DFT results

MgLa2Co2 (space group P4/mbm) by optB88-vdW → mean density of states in a window of roughly ±0.4 eV centred on EF 1.272 states/eV per atom
BaSr3Ag4As2Sb2 (space group Cm) by MACE-MPA-0 (machine-learned potential) → speed of sound (shear waves, polycrystal) 2.037 km/s, Debye temperature from elastic constants 222.2 K
Ti4O5 (titanium oxide) (space group I4/m, No. 87), niobium at the titanium position (Nb_Ti), on 1 of 16 sublattice sites by hybrid DFT (HSE06) (remark: doubtful: the cell isn't fully relaxed) → mean density of states in a window of roughly ±0.4 eV centred on EF 0.236 states/eV per atom
Ag7Sn3 (space group C2/m) by GAM → mean density of states in a window of roughly ±0.4 eV centred on EF 0.333 states/eV per atom
L12 Ir3Nb, lithium at the niobium position (Li_Nb), on 1 of 8 sublattice sites by DFT (r2SCAN) → mean density of states in a window of roughly ±0.4 eV centred on EF 0.522 states/eV per atom
intermetallic LaPdCuSn2 (space group P4/nmm, No. 129), (100) surface, d_slab = 9.0 Å by HISS (remark: doubtful: it includes the strain energy of another functional's geometry) → γ_surf 1.13 J m⁻²
Ca2Ni3CuSi2 (calcium nickel copper silicide) (space group P3m1, No. 156), (11-20) surface, d_slab = 4.0 Å by DFT (PBEsol) → mean density of states in a window of roughly ±0.2 eV centred on EF 0.722 states/eV per atom
Ta8Nb2C5 (tantalum niobium carbide) (space group P-1, No. 2), neutral tantalum on the niobium site (Ta_Nb), 30-atom host supercell by BEEF-vdW → mean density of states in a window of roughly ±0.4 eV centred on EF 0.302 states/eV per atom
Zr3Fe2Si3 (space group Cmcm), Sn substituting for Si (next to 2 Fe and 7 Zr), 1 in 18 by DFT (r2SCAN) → mean density of states in a window of roughly ±0.4 eV centred on EF 0.754 states/eV per atom
MnFeAlB2 (manganese iron aluminum boride) (space group C2/m, No. 12) by PBEsol+SOC → magnetization M 0.39 Bohr magnetons per atom
Li2PdBr6 (lithium palladium bromide) (space group P-31m, No. 162), neutral lithium-site vacancy (V_Li), 27-atom cell, chemical potentials of the pure elements by PET-OMat-S+D3(BJ) (machine-learned potential) → E_form 3.96 eV
Sr2FeNiO6 (space group Fm-3m), neutral Ni-on-Fe antisite, 40-atom cell by DFT (r2SCAN) → mean density of states in a window of roughly ±0.4 eV centred on EF 0.554 states/eV per atom, highest spin magnetic moment among all atomic sites 2.898 μ_B
BiAl3O6 (bismuth aluminum oxide) (space group C2, No. 5) by SevenNet-0 (machine-learned potential) → formation energy -2.51 eV per atom
MnFeAl2 (space group I-4m2), (100) surface, 3.6 Å film by PBEsol+DMFT → largest screened d-shell local moment in the paramagnetic phase 3.071 μ_B, maximum equal-time d-shell moment 3.320 μ_B
tetragonal SrCsCl3, selenium at the chlorine position (Se_Cl) (2-fold site), on 1 of 18 sublattice sites by DFT (PBEsol) → net spin magnetic moment per cell 1 μ_B, highest spin magnetic moment among all atomic sites 0.710 μ_B
FrZnAs (francium zinc arsenide) (space group P-6m2, No. 187), (11-20) surface, d_slab = 10.6 Å by DFT (r2SCAN) → γ_surf 0.29 J m⁻²
TaNb5Se24I2 (space group Cccm) by DFT (r2SCAN) → bulk elastic modulus 19 GPa
intermetallic SrRh2Ga2 (space group I4/mmm, No. 139) by DFT-LDA → mean density of states in a window of roughly ±0.2 eV centred on EF 0.325 states/eV per atom
MgCd6ZnSe8 (magnesium cadmium zinc selenide) (space group I-4m2, No. 119) by revM11 → theoretical largest energy gap near the Fermi level 6.123 eV, theoretical energy gap between occupied and unoccupied states 6.123 eV
intermetallic ScZrBi, (001) slab, ~8 Å thick, indexed on the ordered crystal's axes, outermost Sc replaced by Hf by DFT-LDA → workfunction 3.80 eV
B6N3P2As (space group P3m1, No. 156), neutral nitrogen on the phosphorus site (N_P) (site 2 of 2), 48-atom cell, chemical potentials of the pure elements by DFT (r2SCAN) → E_form -1.02 eV
Sr2Zr3O8 (strontium zirconium oxide) (space group C2/m, No. 12), sulfur at the oxygen position (S_O) (site 1 of 3), on 1 of 16 sublattice sites by WC (remark: doubtful: it includes the strain energy of another functional's geometry) → ΔE_sub 2.86 eV
Si (space group Ia-3, No. 206), palladium on a lattice site (Pd_Si), on 1 of 64 sublattice sites by DFT (r2SCAN) → ΔE_sub 0.10 eV
SrAg6Zn6 (space group C2/m) by HISS → mean density of states in a window of roughly ±0.4 eV centred on EF 0.271 states/eV per atom
AlInBSb3 (space group Imm2, No. 44), neutral antimony on the aluminum site (Sb_Al), 30-atom host supercell by DFT (r2SCAN) → mean density of states in a window of roughly ±0.4 eV centred on EF 0.224 states/eV per atom
In2GaAl2As5 (indium gallium aluminum arsenide) (space group Imm2, No. 44), (010) surface, d_slab = 8.3 Å by hybrid DFT (HSE06) → average nearest-neighbor distance 2.484 Å, film thickness (nucleus to nucleus) 6.880 Å, smallest interatomic separation 2.422 Å
Ag2Cr3TaS8 (silver chromium tantalum sulfide) (space group R-3m, No. 166), neutral silver-site vacancy (V_Ag), 28-atom host supercell by DFT (r2SCAN) → mean density of states in a window of roughly ±0.4 eV centred on EF 0.277 states/eV per atom, spin polarisation near the Fermi level 57.86 %, net spin magnetic moment per cell 17.19 μ_B, highest spin magnetic moment among all atomic sites 2.998 μ_B
MnWO4 (manganese tungsten oxide) (space group P-1, No. 2) by AM05 → mean density of states in a window of roughly ±0.4 eV centred on EF 0.234 states/eV per atom, highest spin magnetic moment among all atomic sites 4.231 μ_B [experimental value: MnWO4 (P2/c): ordered moment = 4.42 μB (for Mn)]
SrHI (space group P4/nmm) by HSE06+D3 → theoretical energy gap 4.34 eV
Sr2CdO3 (strontium cadmium oxide) (space group P-3m1, No. 164), (10-10) surface, d_slab = 9.2 Å by hybrid DFT (HSE06) → γ_surf 1.23 J m⁻²
clinopyroxene MgGeO3, boron at the germanium position (B_Ge), on 1 of 8 sublattice sites by PBEsol+D3 → net spin magnetic moment per cell 1 μ_B, highest spin magnetic moment among all atomic sites 0.666 μ_B
Ca3MnGa3Ge2 (calcium manganese gallium germanide), (10-10) slab, ~12 Å thick, indexed on the ordered crystal's axes by hybrid DFT (HSE06) → workfunction 2.96 eV